Relaxed structures from a DFT study of ClF3 adsorbed on bare monoclinic HfO2(001)

They can include metastable forms and reference structures, such as a clean host or a free molecule. Learned potentials proposed many of the starting structures, and made any amorphous part.

A slab (ClF3Hf32O64), relaxed in r2SCAN+rVV10 with the first 24 atoms held:
100
Lattice="10.179 0 0 0 10.3684 0 0 0 31" pbc="T T F"
O 4.043 3.686 5
O 9.132 3.686 5
O 4.043 8.87 5
O 9.132 8.87 5
O 1.29 1.035 5.263
O 6.38 1.035 5.263
O 1.29 6.219 5.263
O 6.38 6.219 5.263
Hf 2.806 4.949 5.895
Hf 7.896 4.949 5.895
Hf 2.806 10.133 5.895
Hf 7.896 10.133 5.895
Hf 0.106 2.399 6.099
Hf 5.196 2.399 6.099
Hf 0.106 7.583 6.099
Hf 5.196 7.583 6.099
O 1.55 3.67 6.667
O 6.64 3.67 6.667
O 1.55 8.854 6.667
O 6.64 8.854 6.667
O 3.633 1.3 6.998
O 8.723 1.3 6.998
O 3.633 6.484 6.998
O 8.723 6.484 6.998
O 3.926 3.968 7.594
O 9.013 3.967 7.597
O 3.929 9.149 7.588
O 9.018 9.153 7.577
O 0.87 1.606 7.992
O 5.967 1.593 7.988
O 0.871 6.787 7.994
O 5.965 6.777 7.98
Hf 2.464 2.815 8.469
Hf 7.551 2.815 8.476
Hf 2.471 7.994 8.473
Hf 7.561 7.99 8.456
Hf 4.745 0.231 8.819
Hf 9.833 0.233 8.814
Hf 4.744 5.424 8.819
Hf 9.839 5.417 8.824
O 1.233 4.176 9.299
O 6.313 4.171 9.298
O 6.308 9.336 9.297
O 1.242 9.373 9.277
O 3.195 1.317 9.721
O 8.277 1.312 9.736
O 3.191 6.49 9.727
O 8.284 6.494 9.716
O 8.671 3.844 10.211
O 3.581 3.858 10.207
O 3.602 9.042 10.195
O 8.689 9.035 10.15
O 5.569 6.213 10.642
O 0.442 0.989 10.668
O 5.55 1.008 10.657
O 0.458 6.176 10.668
Hf 2.046 4.954 11.114
Hf 7.14 4.958 11.114
Hf 2.047 10.132 11.106
Hf 7.147 10.115 11.093
Hf 4.31 2.369 11.46
Hf 9.386 2.352 11.488
Hf 4.38 7.591 11.487
Hf 9.408 7.583 11.457
O 0.805 3.577 11.939
O 0.857 8.743 11.922
O 5.854 3.646 11.961
O 5.92 8.819 12.003
O 2.824 1.244 12.338
O 7.97 6.409 12.327
O 2.843 6.461 12.346
O 7.883 1.216 12.369
O 8.285 9.079 12.789
O 3.126 3.921 12.937
O 8.212 3.889 12.898
O 3.188 9.078 12.862
O 0.067 1.537 13.329
O 5.176 1.567 13.3
O 0.119 6.759 13.317
O 5.261 6.756 13.306
Hf 1.714 7.855 13.738
Hf 1.529 2.804 13.803
Hf 6.611 2.867 13.834
Hf 6.765 8.049 13.936
Hf 3.975 0.206 14.019
Hf 4.027 5.433 14.037
Hf 9.046 5.41 14.014
Hf 8.861 0.281 14.068
O 0.637 9.45 14.616
O 0.394 4.155 14.658
O 5.44 4.176 14.736
O 5.355 9.316 14.667
O 7.774 1.67 14.927
O 7.738 6.521 14.917
O 2.772 6.671 14.945
O 2.602 1.388 14.957
F 7.982 9.236 15.284
Cl 1.529 10.167 16.135
F 0.792 8.975 17.071
F 2.321 0.372 17.577

A slab (ClF3Hf32O64), relaxed in r2SCAN+rVV10 with the first 24 atoms held:
100
Lattice="10.179 0 0 0 10.3684 0 0 0 31" pbc="T T F"
O 4.043 3.686 5
O 9.132 3.686 5
O 4.043 8.87 5
O 9.132 8.87 5
O 1.29 1.035 5.263
O 6.38 1.035 5.263
O 1.29 6.219 5.263
O 6.38 6.219 5.263
Hf 2.806 4.949 5.895
Hf 7.896 4.949 5.895
Hf 2.806 10.133 5.895
Hf 7.896 10.133 5.895
Hf 0.106 2.399 6.099
Hf 5.196 2.399 6.099
Hf 0.106 7.583 6.099
Hf 5.196 7.583 6.099
O 1.55 3.67 6.667
O 6.64 3.67 6.667
O 1.55 8.854 6.667
O 6.64 8.854 6.667
O 3.633 1.3 6.998
O 8.723 1.3 6.998
O 3.633 6.484 6.998
O 8.723 6.484 6.998
O 3.933 3.969 7.572
O 9.018 3.962 7.581
O 3.923 9.152 7.596
O 9.013 9.153 7.587
O 0.881 1.588 7.978
O 5.963 1.58 8.002
O 0.881 6.779 7.976
O 5.971 6.774 7.976
Hf 2.477 2.803 8.455
Hf 7.56 2.803 8.462
Hf 2.457 8.009 8.482
Hf 7.565 7.979 8.465
Hf 4.749 0.214 8.847
Hf 9.839 0.235 8.821
Hf 4.752 5.417 8.803
Hf 9.841 5.416 8.808
O 1.222 4.146 9.29
O 6.326 4.18 9.276
O 1.218 9.359 9.315
O 6.287 9.287 9.352
O 3.184 1.295 9.746
O 8.256 1.292 9.73
O 3.206 6.487 9.718
O 8.3 6.489 9.703
O 3.601 3.821 10.136
O 8.674 3.842 10.176
O 3.577 9.032 10.195
O 8.684 9.041 10.173
O 0.461 1.044 10.638
O 0.506 6.227 10.613
O 5.515 0.967 10.695
O 5.582 6.212 10.66
Hf 7.123 4.908 11.092
Hf 2.087 4.962 11.062
Hf 7.146 10.122 11.109
Hf 2.071 10.196 11.141
Hf 9.492 7.607 11.447
Hf 4.25 2.358 11.495
Hf 9.393 2.374 11.479
Hf 4.303 7.55 11.485
O 5.899 3.517 11.9
O 0.724 3.733 11.999
O 0.832 8.869 11.985
O 5.752 8.999 12.166
O 7.91 1.203 12.331
O 2.885 6.392 12.317
O 7.985 6.416 12.291
O 2.703 1.34 12.407
O 3.162 3.929 12.707
O 8.219 3.869 12.844
O 3.215 9.008 12.825
O 8.283 9.018 12.821
O 0.08 1.587 13.285
O 5.233 6.747 13.33
O 0.202 6.783 13.262
O 5.148 1.482 13.402
Hf 1.583 2.925 13.748
Hf 6.647 2.807 13.811
Hf 6.964 7.649 13.794
Hf 4.725 9.98 13.833
Hf 9.205 5.336 13.915
Hf 1.597 8.11 13.893
Hf 9.005 0.259 14.028
Hf 3.894 5.373 14.065
O 5.571 4.239 14.582
O 0.347 4.135 14.68
O 0.277 9.362 14.707
O 6.193 9.166 14.813
O 7.796 1.549 14.923
O 2.739 6.779 14.892
O 7.984 6.442 14.966
F 2.933 3.773 15.151
F 3.368 9.954 15.288
O 1.427 1.55 15.544
Cl 2.434 1.365 16.657
F 2.117 2.538 17.776

A slab (ClF3Hf32O64), relaxed in r2SCAN+rVV10 with the first 24 atoms held:
100
Lattice="10.179 0 0 0 10.3684 0 0 0 31" pbc="T T F"
O 4.043 3.686 5
O 9.132 3.686 5
O 4.043 8.87 5
O 9.132 8.87 5
O 1.29 1.035 5.263
O 6.38 1.035 5.263
O 1.29 6.219 5.263
O 6.38 6.219 5.263
Hf 2.806 4.949 5.895
Hf 7.896 4.949 5.895
Hf 2.806 10.133 5.895
Hf 7.896 10.133 5.895
Hf 0.106 2.399 6.099
Hf 5.196 2.399 6.099
Hf 0.106 7.583 6.099
Hf 5.196 7.583 6.099
O 1.55 3.67 6.667
O 6.64 3.67 6.667
O 1.55 8.854 6.667
O 6.64 8.854 6.667
O 3.633 1.3 6.998
O 8.723 1.3 6.998
O 3.633 6.484 6.998
O 8.723 6.484 6.998
O 3.937 3.969 7.545
O 9.013 3.963 7.609
O 3.928 9.141 7.576
O 9.018 9.164 7.591
O 0.866 1.594 7.992
O 5.966 1.596 7.984
O 0.876 6.772 7.997
O 5.969 6.781 7.973
Hf 2.479 2.806 8.437
Hf 7.557 2.803 8.489
Hf 2.469 7.996 8.474
Hf 7.57 7.977 8.453
Hf 4.757 0.214 8.806
Hf 9.818 0.251 8.836
Hf 4.746 5.413 8.799
Hf 9.85 5.405 8.842
O 1.202 4.117 9.328
O 6.347 4.194 9.274
O 6.333 9.336 9.286
O 1.212 9.367 9.289
O 3.198 1.3 9.696
O 3.177 6.472 9.736
O 8.282 6.477 9.726
O 8.251 1.289 9.769
O 3.605 3.85 10.056
O 8.701 3.845 10.249
O 3.579 9.013 10.159
O 8.68 9.015 10.179
O 5.569 0.985 10.618
O 5.553 6.204 10.624
O 0.454 1.053 10.699
O 0.457 6.186 10.683
Hf 2.087 4.926 11.087
Hf 7.165 5.005 11.09
Hf 2.053 10.112 11.086
Hf 7.145 10.123 11.071
Hf 4.312 2.393 11.366
Hf 4.311 7.521 11.502
Hf 9.418 7.582 11.485
Hf 9.53 2.471 11.586
O 5.908 3.634 11.862
O 5.859 8.855 11.924
O 0.753 8.855 11.966
O 0.811 3.708 12.104
O 2.817 1.249 12.283
O 7.838 1.396 12.319
O 7.85 6.536 12.339
O 2.738 6.405 12.377
O 3.301 3.841 12.595
O 3.174 9.066 12.781
O 8.289 9.132 12.885
O 8.163 4.053 12.962
O 5.124 1.649 13.222
O 5.109 6.801 13.288
O 0.059 6.745 13.389
O 0.1 1.651 13.472
Hf 6.474 3.037 13.745
O 7.686 1.248 13.772
Hf 1.921 2.656 13.775
Hf 1.725 7.878 13.777
Hf 6.531 8.096 13.802
Hf 4.025 0.182 13.951
Hf 3.692 5.338 14.147
Hf 8.772 5.686 14.102
Hf 9.433 10.308 14.153
O 5.368 4.34 14.638
O 0.824 9.318 14.728
O 5.453 9.431 14.726
O 2.814 1.303 14.938
O 2.185 4.224 14.858
O 2.874 6.945 15.004
O 7.638 6.935 14.989
F 9.479 4.549 15.629
F 8.581 10.354 15.845
F 6.55 2.167 16.031
Cl 7.924 3.225 16.038

A slab (ClF3Hf32O64), relaxed in r2SCAN+rVV10 with the first 24 atoms held:
100
Lattice="10.179 0 0 0 10.3684 0 0 0 31" pbc="T T F"
O 4.043 3.686 5
O 9.132 3.686 5
O 4.043 8.87 5
O 9.132 8.87 5
O 1.29 1.035 5.263
O 6.38 1.035 5.263
O 1.29 6.219 5.263
O 6.38 6.219 5.263
Hf 2.806 4.949 5.895
Hf 7.896 4.949 5.895
Hf 2.806 10.133 5.895
Hf 7.896 10.133 5.895
Hf 0.106 2.399 6.099
Hf 5.196 2.399 6.099
Hf 0.106 7.583 6.099
Hf 5.196 7.583 6.099
O 1.55 3.67 6.667
O 6.64 3.67 6.667
O 1.55 8.854 6.667
O 6.64 8.854 6.667
O 3.633 1.3 6.998
O 8.723 1.3 6.998
O 3.633 6.484 6.998
O 8.723 6.484 6.998
O 3.925 3.966 7.575
O 9.026 3.966 7.581
O 3.918 9.149 7.603
O 9.021 9.152 7.584
O 0.876 1.592 7.974
O 5.961 1.6 7.987
O 0.886 6.771 7.99
O 5.958 6.785 7.987
Hf 2.473 2.798 8.455
Hf 7.569 2.802 8.46
Hf 2.458 8.003 8.493
Hf 7.555 8.001 8.457
Hf 4.755 0.234 8.824
Hf 9.836 0.239 8.819
Hf 4.744 5.412 8.811
Hf 9.84 5.413 8.824
O 1.224 4.147 9.319
O 6.322 4.173 9.263
O 1.223 9.354 9.304
O 6.322 9.36 9.281
O 3.179 1.29 9.71
O 8.282 1.302 9.713
O 8.286 6.504 9.716
O 3.174 6.487 9.8
O 3.598 3.834 10.141
O 8.696 3.856 10.167
O 3.583 9.023 10.219
O 8.664 9.043 10.179
O 0.496 1.054 10.628
O 5.539 6.163 10.631
O 5.544 0.993 10.665
O 0.458 6.2 10.664
Hf 2.079 4.923 11.092
Hf 7.131 4.908 11.092
Hf 7.137 10.137 11.101
Hf 2.09 10.197 11.1
Hf 9.333 7.535 11.436
Hf 4.324 2.412 11.486
Hf 9.48 2.422 11.482
Hf 4.361 7.534 11.492
O 5.951 3.554 11.931
O 5.891 8.746 11.893
O 0.848 3.671 12
O 0.684 8.924 11.952
O 2.891 1.245 12.324
O 7.978 1.249 12.31
O 7.847 6.413 12.312
O 2.608 6.588 12.379
O 8.302 3.881 12.818
O 3.263 3.982 12.796
O 3.086 9.124 12.924
O 8.188 9.091 12.898
O 5.142 6.633 13.245
O 5.214 1.569 13.327
O 0.159 1.656 13.313
O 10.143 6.829 13.282
Hf 6.878 2.611 13.744
Hf 1.388 8.173 13.68
O 2.601 6.429 13.842
Hf 6.604 7.952 13.811
Hf 1.601 3.06 13.928
Hf 9.135 0.245 13.983
Hf 8.919 5.467 14.03
Hf 3.968 0.249 14.067
Hf 4.382 5.113 14.398
O 5.449 9.321 14.592
O 6.04 4.095 14.706
O 0.209 4.266 14.68
O 0.361 9.399 14.768
O 2.505 1.431 14.86
O 7.895 1.379 14.947
O 7.73 6.745 14.947
F 2.899 4.017 15.327
F 4.354 6.243 15.929
Cl 3.709 0.934 16.505
F 4.831 0.362 17.669

A slab (ClF3Hf32O64), relaxed in r2SCAN+rVV10 with the first 24 atoms held:
100
Lattice="10.179 0 0 0 10.3684 0 0 0 31" pbc="T T F"
O 4.043 3.686 5
O 9.132 3.686 5
O 4.043 8.87 5
O 9.132 8.87 5
O 1.29 1.035 5.263
O 6.38 1.035 5.263
O 1.29 6.219 5.263
O 6.38 6.219 5.263
Hf 2.806 4.949 5.895
Hf 7.896 4.949 5.895
Hf 2.806 10.133 5.895
Hf 7.896 10.133 5.895
Hf 0.106 2.399 6.099
Hf 5.196 2.399 6.099
Hf 0.106 7.583 6.099
Hf 5.196 7.583 6.099
O 1.55 3.67 6.667
O 6.64 3.67 6.667
O 1.55 8.854 6.667
O 6.64 8.854 6.667
O 3.633 1.3 6.998
O 8.723 1.3 6.998
O 3.633 6.484 6.998
O 8.723 6.484 6.998
O 3.929 3.965 7.583
O 9.021 3.966 7.585
O 3.92 9.149 7.593
O 9.015 9.153 7.58
O 0.876 1.58 7.998
O 5.973 1.581 7.976
O 0.884 6.77 7.971
O 5.971 6.775 7.975
Hf 2.468 2.805 8.461
Hf 7.561 2.803 8.462
Hf 2.475 7.976 8.473
Hf 7.553 8.003 8.468
Hf 4.748 0.232 8.822
Hf 9.834 0.215 8.838
Hf 4.751 5.42 8.81
Hf 9.851 5.415 8.806
O 1.237 4.172 9.286
O 6.314 4.154 9.29
O 6.288 9.328 9.327
O 1.193 9.287 9.355
O 3.164 1.292 9.73
O 8.27 1.294 9.742
O 3.213 6.483 9.702
O 8.31 6.492 9.705
O 8.671 9.035 10.146
O 3.586 3.844 10.174
O 8.68 3.817 10.177
O 3.589 9.04 10.192
O 5.55 1.045 10.626
O 0.525 6.224 10.644
O 5.606 6.235 10.632
O 0.419 0.975 10.691
Hf 2.05 4.918 11.099
Hf 7.155 4.934 11.085
Hf 2.046 10.126 11.114
Hf 7.161 10.182 11.117
Hf 9.401 7.555 11.435
Hf 4.286 2.362 11.464
Hf 9.344 2.35 11.517
Hf 4.434 7.631 11.478
O 0.805 3.528 11.905
O 5.812 3.695 11.984
O 5.889 8.94 12.05
O 0.64 9.024 12.166
O 2.785 1.222 12.332
O 8.056 6.325 12.278
O 2.923 6.432 12.3
O 7.793 1.303 12.406
O 8.294 8.969 12.714
O 8.24 3.881 12.815
O 3.165 9.035 12.841
O 3.14 3.887 12.854
O 5.137 1.563 13.256
O 0.164 6.767 13.303
O 5.33 6.835 13.3
O 0.043 1.474 13.424
Hf 6.652 2.824 13.748
Hf 1.549 2.821 13.81
Hf 1.884 7.662 13.811
Hf 9.75 9.958 13.81
Hf 4.161 5.358 13.912
Hf 3.88 0.271 14.045
Hf 9.01 5.435 14.022
Hf 6.706 8.233 13.968
O 0.49 4.273 14.571
O 5.511 4.16 14.662
O 1.026 9.153 14.814
O 5.296 9.396 14.762
O 2.692 1.578 14.938
O 7.815 6.77 14.865
O 2.923 6.451 14.966
F 8.214 9.664 15.081
O 8.158 3.652 15.326
F 6.698 1.703 15.493
Cl 7.557 3.238 16.699
F 8.217 4.409 17.664

A slab (ClF3Hf32O64), relaxed in r2SCAN+rVV10 with the first 24 atoms held:
100
Lattice="10.179 0 0 0 10.3684 0 0 0 31" pbc="T T F"
O 4.043 3.686 5
O 9.132 3.686 5
O 4.043 8.87 5
O 9.132 8.87 5
O 1.29 1.035 5.263
O 6.38 1.035 5.263
O 1.29 6.219 5.263
O 6.38 6.219 5.263
Hf 2.806 4.949 5.895
Hf 7.896 4.949 5.895
Hf 2.806 10.133 5.895
Hf 7.896 10.133 5.895
Hf 0.106 2.399 6.099
Hf 5.196 2.399 6.099
Hf 0.106 7.583 6.099
Hf 5.196 7.583 6.099
O 1.55 3.67 6.667
O 6.64 3.67 6.667
O 1.55 8.854 6.667
O 6.64 8.854 6.667
O 3.633 1.3 6.998
O 8.723 1.3 6.998
O 3.633 6.484 6.998
O 8.723 6.484 6.998
O 3.934 3.971 7.557
O 9.018 3.963 7.6
O 3.922 9.141 7.589
O 9.017 9.159 7.594
O 0.873 1.592 7.984
O 5.964 1.599 7.976
O 0.875 6.774 7.999
O 5.96 6.791 7.993
Hf 2.482 2.797 8.443
Hf 7.559 2.803 8.476
Hf 2.461 8.001 8.482
Hf 7.56 7.993 8.467
Hf 4.765 0.218 8.807
Hf 9.822 0.249 8.824
Hf 4.743 5.416 8.808
Hf 9.839 5.409 8.835
O 1.21 4.128 9.318
O 6.349 4.208 9.264
O 6.325 9.336 9.305
O 1.214 9.364 9.303
O 3.203 1.29 9.697
O 8.266 1.289 9.711
O 8.282 6.494 9.735
O 3.17 6.479 9.751
O 3.613 3.84 10.081
O 8.711 3.864 10.223
O 3.562 9.003 10.197
O 8.667 9.03 10.203
O 5.584 0.996 10.597
O 0.479 1.064 10.674
O 0.45 6.185 10.684
O 5.508 6.165 10.68
Hf 2.087 4.928 11.078
Hf 7.144 4.965 11.101
Hf 2.054 10.139 11.094
Hf 7.145 10.155 11.108
Hf 4.379 2.416 11.39
Hf 9.538 2.481 11.536
Hf 4.268 7.514 11.524
Hf 9.384 7.556 11.474
O 6.044 3.497 11.852
O 5.785 8.853 11.944
O 0.711 8.87 11.96
O 0.888 3.688 12.088
O 2.895 1.263 12.292
O 7.989 1.341 12.333
O 7.811 6.509 12.347
O 2.681 6.404 12.41
O 3.401 3.86 12.666
O 3.077 9.081 12.847
O 8.263 3.994 12.945
O 8.16 9.166 12.89
O 5.311 1.481 13.192
O 0.17 1.693 13.42
O 5.065 6.735 13.356
O 0.009 6.776 13.382
Hf 6.864 2.626 13.703
Hf 1.986 2.652 13.781
Hf 6.534 8.033 13.79
Hf 1.456 8.11 13.845
Hf 4.095 0.128 13.941
Hf 9.112 0.265 14.015
Hf 3.511 5.508 14.136
Hf 8.771 5.643 14.131
O 5.327 3.989 14.498
O 0.328 9.424 14.759
O 5.481 9.354 14.764
O 2.884 1.264 14.918
O 7.802 1.389 14.937
O 2.21 4.222 14.898
O 7.624 6.907 15.007
O 2.65 7.054 14.987
F 6.544 4.273 15.347
F 9.501 4.458 15.484
Cl 8.46 3.895 17.631
F 7.661 3.532 19.021

A slab (ClF3Hf32O64), relaxed in r2SCAN+rVV10 with the first 24 atoms held:
100
Lattice="10.179 0 0 0 10.3684 0 0 0 31" pbc="T T F"
O 4.043 3.686 5
O 9.132 3.686 5
O 4.043 8.87 5
O 9.132 8.87 5
O 1.29 1.035 5.263
O 6.38 1.035 5.263
O 1.29 6.219 5.263
O 6.38 6.219 5.263
Hf 2.806 4.949 5.895
Hf 7.896 4.949 5.895
Hf 2.806 10.133 5.895
Hf 7.896 10.133 5.895
Hf 0.106 2.399 6.099
Hf 5.196 2.399 6.099
Hf 0.106 7.583 6.099
Hf 5.196 7.583 6.099
O 1.55 3.67 6.667
O 6.64 3.67 6.667
O 1.55 8.854 6.667
O 6.64 8.854 6.667
O 3.633 1.3 6.998
O 8.723 1.3 6.998
O 3.633 6.484 6.998
O 8.723 6.484 6.998
O 3.933 3.97 7.568
O 9.017 3.964 7.586
O 3.929 9.142 7.584
O 9.012 9.16 7.598
O 0.87 1.595 7.99
O 5.966 1.589 7.971
O 0.875 6.775 7.997
O 5.967 6.779 7.991
Hf 2.485 2.794 8.453
Hf 7.561 2.8 8.467
Hf 2.467 7.994 8.468
Hf 7.555 7.995 8.474
Hf 4.766 0.218 8.808
Hf 9.818 0.251 8.828
Hf 4.746 5.412 8.819
Hf 9.843 5.402 8.825
O 1.213 4.126 9.315
O 6.329 4.173 9.291
O 6.312 9.322 9.321
O 1.218 9.368 9.287
O 3.208 1.283 9.697
O 8.26 1.287 9.702
O 3.178 6.482 9.729
O 8.278 6.486 9.745
O 3.614 3.842 10.116
O 8.71 3.846 10.175
O 3.562 9.009 10.184
O 8.667 9.025 10.206
O 5.601 1.017 10.603
O 0.471 1.05 10.695
O 0.434 6.155 10.679
O 5.529 6.187 10.682
Hf 2.066 4.92 11.095
Hf 7.168 4.96 11.097
Hf 2.037 10.123 11.067
Hf 7.16 10.158 11.122
Hf 4.433 2.423 11.412
Hf 9.486 2.492 11.536
Hf 4.264 7.528 11.498
Hf 9.366 7.526 11.481
O 6.004 3.581 11.929
O 0.754 8.795 11.915
O 5.742 8.925 12.003
O 0.887 3.649 12.114
O 2.892 1.259 12.276
O 8.046 1.273 12.318
O 2.763 6.377 12.362
O 7.779 6.495 12.39
O 3.319 3.835 12.692
O 8.301 3.991 12.814
O 3.088 9.053 12.867
O 8.158 9.123 12.879
O 5.296 1.569 13.249
O 10.162 6.76 13.319
O 5.056 6.764 13.359
O 0.164 1.689 13.48
Hf 1.994 2.464 13.71
Hf 1.447 8.046 13.783
Hf 6.567 8.024 13.793
Hf 4.19 0.086 13.911
Hf 6.769 2.888 13.89
Hf 9.022 0.282 14.006
Hf 3.833 5.302 14.047
Hf 8.736 5.593 14.172
O 5.37 4.174 14.571
O 0.312 9.362 14.662
O 5.501 9.311 14.812
O 2.866 1.126 14.882
O 7.697 1.354 14.909
O 2.492 6.687 14.968
O 7.657 6.926 15.021
F 2.44 3.95 15.051
F 7.956 4.042 15.284
O 0.172 5.216 15.541
Cl 1.021 6.19 16.405
F 0.042 6.091 17.826

A slab (ClF3Hf32O64), relaxed in r2SCAN+rVV10 with the first 24 atoms held:
100
Lattice="10.179 0 0 0 10.3684 0 0 0 31" pbc="T T F"
O 4.043 3.686 5
O 9.132 3.686 5
O 4.043 8.87 5
O 9.132 8.87 5
O 1.29 1.035 5.263
O 6.38 1.035 5.263
O 1.29 6.219 5.263
O 6.38 6.219 5.263
Hf 2.806 4.949 5.895
Hf 7.896 4.949 5.895
Hf 2.806 10.133 5.895
Hf 7.896 10.133 5.895
Hf 0.106 2.399 6.099
Hf 5.196 2.399 6.099
Hf 0.106 7.583 6.099
Hf 5.196 7.583 6.099
O 1.55 3.67 6.667
O 6.64 3.67 6.667
O 1.55 8.854 6.667
O 6.64 8.854 6.667
O 3.633 1.3 6.998
O 8.723 1.3 6.998
O 3.633 6.484 6.998
O 8.723 6.484 6.998
O 3.929 3.965 7.584
O 9.024 3.968 7.571
O 3.921 9.152 7.593
O 9.016 9.15 7.579
O 0.877 1.578 7.997
O 5.967 1.589 7.981
O 0.88 6.772 7.976
O 5.968 6.778 7.982
Hf 2.472 2.8 8.462
Hf 7.564 2.807 8.455
Hf 2.48 7.968 8.469
Hf 7.553 8.006 8.473
Hf 4.746 0.235 8.824
Hf 9.838 0.21 8.832
Hf 4.748 5.418 8.817
Hf 9.849 5.408 8.806
O 1.241 4.173 9.283
O 6.31 4.151 9.299
O 6.3 9.349 9.317
O 1.199 9.28 9.353
O 3.158 1.286 9.73
O 8.276 1.292 9.726
O 3.197 6.471 9.699
O 8.302 6.483 9.717
O 8.687 3.82 10.133
O 8.677 9.028 10.15
O 3.592 3.84 10.178
O 3.595 9.031 10.191
O 5.541 1.044 10.641
O 5.59 6.233 10.639
O 0.425 0.967 10.685
O 0.504 6.207 10.662
Hf 2.053 4.916 11.097
Hf 7.174 4.962 11.07
Hf 2.05 10.123 11.097
Hf 7.168 10.196 11.118
Hf 4.316 2.388 11.488
Hf 9.333 2.354 11.485
Hf 4.437 7.636 11.492
Hf 9.399 7.553 11.456
O 0.804 3.521 11.897
O 5.815 3.739 12.011
O 5.929 8.905 12.027
O 0.664 9.018 12.175
O 2.805 1.21 12.331
O 2.917 6.431 12.3
O 7.964 6.42 12.314
O 7.771 1.353 12.362
O 8.257 3.929 12.7
O 8.329 9.021 12.713
O 3.12 3.889 12.848
O 3.205 9.022 12.855
O 5.124 1.617 13.306
O 0.135 6.774 13.329
O 5.307 6.85 13.341
O 0.027 1.472 13.418
Hf 1.522 2.831 13.8
Hf 6.69 2.904 13.784
Hf 1.878 7.641 13.803
Hf 9.799 9.952 13.839
Hf 4.146 5.345 13.926
Hf 6.827 8.126 13.907
Hf 3.833 0.32 14.006
Hf 8.99 5.354 14.054
O 0.483 4.264 14.585
O 5.416 4.092 14.696
O 5.457 9.501 14.743
O 1.126 9.193 14.801
O 2.66 1.577 14.925
O 7.81 6.719 14.888
O 2.896 6.431 14.97
F 8.345 9.409 15.137
O 7.058 1.329 15.227
F 8.013 3.829 15.15
Cl 6.052 0.595 16.14
F 6.198 1.647 17.504
